First-principles data

- CuCdPS₄ (I4̄, No. 82), vacancy on the copper sublattice: a hydrogen-like model (on r2SCAN's band mass) (remark: a hydrogen-like estimate) acceptor level above the VBM 0.17 eV, distance of the deepest charge transition level from the closer band edge 0.17 eV